DFT results

B2GP-PLYP-D3(BJ)//ωB97X-D3(BJ) run on gas-phase ion-pair formation e⁻ + CpH → Cp⁺ + H⁻ + e⁻, parent molecule: cyclopentadiene (remark: not checked against measurements) finished: thermochemical threshold energy at 0 K = 11.08 eV
B2GP-PLYP-D3(BJ)//ωB97X-D3(BJ) run on dissociative electron capture by gaseous TaF₂Cl₂ to give TaF₂Cl + Cl⁻ (remark: not checked against measurements) finished: thermochemical threshold energy at 0 K = 0.72 eV
r2SCAN-D4//ωB97X-D3(BJ) run on gas-phase dissociative ionization e⁻ + Te(OMe)2 → Te(OMe) + OCH3⁺ (rearranged) + 2 e⁻ (remark: not checked against measurements) finished: thermochemical threshold energy at 0 K = 9.60 eV
PBE0-D3(BJ)//ωB97X-D3(BJ) run on dissociative attachment process e + GeF₂(OH) → F + GeF(OH)⁻ in the gas phase (remark: not checked against measurements) finished: thermochemical threshold energy at 0 K = 2.48 eV
CCSD(T)//ωB97X-D3(BJ) run on the gas-phase dissociative ionization e⁻ + MeNH2 → CH2NH2 + H⁺ + 2 e⁻, parent molecule: methylamine finished: thermochemical threshold energy at 0 K = 17.54 eV
r2SCAN-D4//ωB97X-D3(BJ) run on gas-phase dissociative ionization e⁻ + ZnCl(OtBu) → Zn(OtBu)⁺ + Cl + 2 e⁻ (remark: not checked against measurements) finished: thermochemical threshold energy at 0 K = 12.48 eV
PBE0-D3(BJ)//ωB97X-D3(BJ) run on formation of the GeHCl₂⁺/H⁻ ion pair in electron collisions with free GeH₂Cl₂ molecules (remark: not checked against measurements) finished: thermochemical threshold energy at 0 K = 10.89 eV
ωB97M-V//ωB97X-D3(BJ) run on dissociative attachment process e + WCl₃Br₂ → Cl + WCl₂Br₂⁻ in the gas phase (remark: not checked against measurements; far from the other functionals) finished: thermochemical threshold energy at 0 K = 0.20 eV
CCSD(T)//ωB97X-D3(BJ) run on O-atom loss on electron ionization of gaseous COF₂ (products: CF₂⁺ + O + 2 e⁻) (remark: not checked against measurements) finished: thermochemical threshold energy at 0 K = 18.10 eV
PBE0-D3(BJ)//ωB97X-D3(BJ) run on dissociative (e,2e) reaction of gas-phase CHFClI leading to neutral CHFCl and the I⁺ ion finished: thermochemical threshold energy at 0 K = 12.38 eV
B2GP-PLYP-D3(BJ)//ωB97X-D3(BJ) run on gas-phase dissociative ionization e⁻ + Mo(NtBu)2H2 → Mo(NtBu)H2 + NtBu⁺ (rearranged) + 2 e⁻ (remark: not checked against measurements; the double hybrid and the other functionals disagree) finished: thermochemical threshold energy at 0 K = 11.71 eV
B2GP-PLYP-D3(BJ)//ωB97X-D3(BJ) run on gas-phase dissociative ionization e⁻ + C5F12 → n-C4F9 + CF3⁺ + 2 e⁻, parent molecule: perfluoropentane (remark: this method's mean absolute error is over its lab check's limit) finished: thermochemical threshold energy at 0 K = 12.80 eV
B2GP-PLYP-D3(BJ)//ωB97X-D3(BJ) run on Cl-atom loss on electron ionization of gaseous GaCl₂(AsH₃) (products: GaCl(AsH₃)⁺ + Cl + 2 e⁻) (remark: not checked against measurements) finished: thermochemical threshold energy at 0 K = 10.57 eV
r2SCAN-D4//ωB97X-D3(BJ) run on gas-phase ion-pair formation e⁻ + SnF4(py) → SnF3(py)⁺ + F⁻ + e⁻, py: pyridine (remark: not checked against measurements) finished: thermochemical threshold energy at 0 K = 8.58 eV
ωB97M-V//ωB97X-D3(BJ) run on gas-phase dissociative electron attachment e⁻ + SnMe3(NEt2) → SnMe3 + NEt2⁻ (remark: not checked against measurements) finished: thermochemical threshold energy at 0 K = 2.04 eV
CCSD(T)//ωB97X-D3(BJ) run on the gas-phase dissociative ionization e⁻ + Mg(EtCp) → Mg + EtCp⁺ + 2 e⁻ (remark: not checked against measurements; a ground state's spin is unsure) finished: thermochemical threshold energy at 0 K = 9.92 eV